Computed values

Calculations on Y2V2O7 (Fd-3m) with DFT (r2SCAN) yield a mean atomic volume of 11.3 Å³/atom.